Calculated properties

crystal & space group & method & modulus of elasticity in shear [GPa] & E [GPa] & Poisson's ratio ν & calculated density [g/cm³] & bulk modulus B [GPa] & universal anisotropy index (5G_V/G_R + K_V/K_R − 6) \\
\hline
SrNiCuGa & R3m & DFT-r2SCAN & 29.9 & 78.2 & 0.31 & 5.80 & 64.0 & 2.6 \\